Simulation summary

According to r²SCAN+rVV10, bis(ethylcyclopentadienyl)ruthenium adsorbed on a full inhibitor layer of dichlorodimethylsilane (bound by SiMe2Cl2 → SiC2H6Cl* + Cl*; 1.7 per nm²), less one molecule per cell, on clean TiN (100) facet (supercell area of 1.78 nm²) has a shortest distance from the molecule's C to the surface's Ti of 2.89 Å, a height of the precursor's Ru above the undisturbed layer's top heavy atom of 1.6 Å and a net Bader charge of the adsorbed molecule of -0.02 e.